Computed values

Compound; Space group; System; Theory; Remark; Density of states within about 0.4 eV of the Fermi energy [states/eV per atom]
1T-tantalum disulfide; P-3m1, #164; Pb at the Ta position, 1/18 substitution; optB88-vdW; doubtful: the cells may differ in a second way, such as a distortion that only some of them made, so their differences needn't come from the stated change; 0.430
SnAl5CaBa4; P-6m2, #187; -; HSE; doubtful; 0.245
V3P; Pm-3n, #223; -; LAK; -; 0.681
ZrTa2C3; Immm; neutral Zr vacancy, 30-atom cell; r²SCAN; -; 0.235